DFT results

transition-state theory on r2SCAN+rVV10 (no better than guessing on published processes) gives the initial uptake of GeH4 with no inhibitor on clean Si(100)-p(2×2) with buckled dimers vs. amorphous SiO₂ with 4.1 OH/nm² (p_precursor = 10 Pa) (remark: this method missed its lab check on sticking probabilities; first steps on ideal surfaces, not a film's selectivity; one patch of a glass that a learned potential made; the reference surface relaxed to a lower form; the slab has a lower form; this approach missed its lab check on selectivity; uptake on bare Si may be too low) a log10 S at 400 °C (S being the uptake rate on bare Si divided by that on SiO₂) of 11.8, a log10 S at 500 °C (S being the uptake rate on bare Si divided by that on SiO₂) of 10.3 and a log10 S at 600 °C (S being the uptake rate on bare Si divided by that on SiO₂) of 8.9.